Calculated properties

| formula | symmetry | case | theory | result |
|---|---|---|---|---|
| YZrTiNi9 | R3m | +1% biaxial strain in the (0001) plane | DFT (r2SCAN) | a 4.848 Å; unit-cell edge length c 23.28 Å; ρ_calc 7.949 g cm⁻³; avg. NN distance rNN 2.469 Å; shortest Ti–X distance (X in the first shell) 2.721 Å; distance from titanium to the furthest atom in its first coordination sphere 3.205 Å |
| ordered Cs₀.₅Li₀.₅Hg₂Bi | P3m1 | - | DFT (r2SCAN) | ΔEf -0.20 eV per atom |